Computed values

Q: What does r²SCAN give for CeRuAsO (space group P4/nmm) (remark: metallic, and in good metals electrons carry most of the heat)?
A: The ratio of bulk modulus to shear modulus is 1.71, the longitudinal acoustic velocity is 4.58 km s⁻¹, the transverse elastic wave velocity vt is 2.63 km s⁻¹, the mean sound speed is 2.92 km s⁻¹, the Debye temperature is 337 K and the minimum lattice thermal conductivity is 0.82 W/(m K).

Q: What does r²SCAN give for trigonal SrSnGe (space group P3m1, trigonal) (remark: metallic, and in good metals electrons carry most of the heat)?
A: The ratio of bulk modulus to shear modulus is 1.64, the longitudinal acoustic velocity is 3.89 km s⁻¹, the transverse elastic wave velocity vt is 2.26 km s⁻¹, the mean sound speed is 2.51 km s⁻¹, the Debye temperature is 242 K and the minimum lattice thermal conductivity is 0.49 W/(m K).

Q: What does r²SCAN give for tetragonal MgCoSn4 (space group I4/mcm, tetragonal) (remark: metallic, and in good metals electrons carry most of the heat)?
A: The ratio of bulk modulus to shear modulus is 2.38, the longitudinal acoustic velocity is 3.76 km s⁻¹, the transverse elastic wave velocity vt is 1.95 km s⁻¹, the mean sound speed is 2.19 km s⁻¹, the Debye temperature is 233 K and the minimum lattice thermal conductivity is 0.55 W/(m K).

Q: What does r²SCAN give for monoclinic Cu2HgSnSeS3 (space group Cm, monoclinic)?
A: The ratio of bulk modulus to shear modulus is 2.87, the longitudinal acoustic velocity is 4.13 km s⁻¹, the transverse elastic wave velocity vt is 2.01 km s⁻¹, the mean sound speed is 2.26 km s⁻¹, the Debye temperature is 240 K and the minimum lattice thermal conductivity is 0.58 W/(m K).